Calculated properties

OH-terminated Si(111) (one OH per surface Si atom), band of the torsion of OH bonded to Si (mixed with the motion of the slab's own bonds; 5 modes per cell) at the reacting site before the step O-H* + HfCl4 → O-HfCl3* + HCl, in-plane cell area of 1.2 nm² by r2SCAN+rVV10 (remark: an idealized termination; less sure, as it couples to atoms that were held) → harmonic wavenumber (intensity-weighted mean) 316 cm-1, harmonic wavenumber with D in place of H 252 cm-1
chlorine-doped ZnSe (F-43m) with a dopant concentration of 6.9×10²⁰ atoms/cm³ (3.12% of the selenium replaced), periodic charge-neutral doping, pristine r2SCAN lattice constants, SOC not included by HSE06 on r2SCAN geometries (remark: not checked against measurements) → band velocity relative to the undoped band's (corrected for the array's band folding, at the Fermi surface) 0.99, spectral weight kept by the unfolded band (at the Fermi surface) 92 %, share of the band on Cl (at the Fermi surface) 2.9 %, share of the band on the replaced atom before doping (at the Fermi surface) 1.8 %
bulk Ni (Fm-3m), etch reaction Ni(s) + 2 HCl(g) + TMEDA(g) → NiCl2(TMEDA)(g) + H2(g) (TMEDA = tetramethylethylenediamine) by r2SCAN+rVV10 → overall reaction energy per atom removed -1.40 eV
initially clean Mo(110) with 3.6 H atoms added per nm², recoil ejection of H from the surface, outermost surface H, 3-fold coordinated to Mo, one run after a 3.306 eV kick straight out along the normal, lateral cell area 0.84 nm², 0 K by r2SCAN molecular dynamics → force pulling the H back (at 2.19 fs) 1.61 eV/Å, force pulling the H back (at 4.71 fs) 1.95 eV/Å, force pulling the H back (at 7.39 fs) 1.71 eV/Å, force pulling the H back (at 11.99 fs) 0.68 eV/Å, force pulling the H back (at 18.72 fs) 0.28 eV/Å
otherwise H-covered diamond(111), reaction H(g) + F* → HF(g) (abstraction by a radical) at a surface C atom, a neighbouring C bears H, 0.88 nm² cell by ωB97M-V//r2SCAN+rVV10 (remark: r2SCAN+rVV10 missed its lab check on barriers) → activation barrier (from the adsorbed state) 1.03 eV, transition-state energy (relative to the separated reactants) 1.05 eV, reverse barrier (from the adsorbed products) 1.79 eV, overall barrier (largest rise from any state to a later one, desorption included) 1.05 eV
SiH3Br* → SiH2Br* + H* on Si-terminated HfSi(210) (b < c < a) by r2SCAN+rVV10//rev-vdW-DF2 (remark: the same calculation in rev-vdW-DF2 missed its lab check; it probably has a faster way to split) → activation barrier from the adsorbed reactant 0.40 eV, energy of the transition state relative to the gas-phase reactant -1.44 eV
beta-Si3N4, vacancy–H defect pair (V_{N}–H_{i}), N site surrounded by 3 Si atoms averaging 1.74 Å away, m_tot(q = -1) = 1 μB, m_tot(q = -2) = 0 μB, q = -1 not in its ground-state configuration by DD-r2SCAN (remark: one charge is never the lowest (negative U); such values missed their lab check) → emission width at 0 K (electron capture at charge -1) 0.62 eV, emission width at 0 K (hole capture at charge -2) 0.61 eV
RuAl(110) with 9.0 fluorine atoms per square nanometre on the terrace, etch step *RuF4 + *F → RuF5(g) (the Ru is an adatom, and takes F from the terrace), surface area of 1.00 nm² per cell by rev-vdW-DF2//r2SCAN+rVV10 (remark: not checked against measurements; its electronic state is in doubt; other bonds change too; r2SCAN+rVV10's magnetism here may be an artefact; the initial surface has a lower form; the open-shell product is less sure) → reaction energy (to the separated products) 4.45 eV
perovskite KNbO3, (110) film at +2% biaxial strain, space group P1 by DFT-PBEsol (remark: not checked against measurements; functionals give different space groups; one mode may be slightly unstable) → theoretical band gap 2.19 eV
third transition state in the aqueous cleavage of the Ge-Ge bond of Ge(GeH3)(OH)2-GeH3 (a cluster model of germanium) by F⁻, 6 further explicit waters, etchant at 1 mol/L, associative path; at this point: H transfer by ωB97M-V/SMD//B3LYP-D4 → intrinsic atomic orbital charge on the central Ge 1.36 e, intrinsic atomic orbital charge on the leaving Ge -0.10 e
amorphous InGaZnO4 (cooled at 3 K/ps), O atom (bonded to 2 In and 1 Zn at 1.94 to 2.11 Å), defect-free, quenched sample 6 by HSE06 on r2SCAN geometries (remark: such values missed their lab check; a learned potential made the glass) → quadrupole coupling C_Q of ¹⁷O 5.70 MHz
interstitial Ni in amorphous SiBCN containing 8% H, defect charge 0, ensemble average over cells by DD-PBE0 on r2SCAN geometries (remark: not checked against measurements; the glass is a bond-switching model; an electronic state is unsure; the guest binds to a flaw of the glass in some cells; a lower path may be missing) → barrier to migrate 10 Å from its lowest site 2.89 eV